DFT results

Within PBEsol0, O replacing N (next to 3 Ge) in Ge3Si3N8 (P-6, no. 174) (1 out of 16) (remark: doubtful) is found to have a total spin moment m_s of the cell of 0.000 μB and a largest atomic spin magnetic moment of 0.000 μB.